First-principles data

Crystal	Space group	System	Theory	Result
W3ZrS6Te2	Imm2	+1% uniaxial strain along [001]	HSE06+D3(BJ)	mean density of states in a window of roughly ±0.4 eV centred on EF 0.228 states/eV per atom; E(ε) − E(0) 1.200 meV/atom; applied uniaxial stress (σ > 0 for tension) 1.955 GPa
NaLaPb2O6	P4/mmm	-	PBEsol	E_f -1.61 eV per atom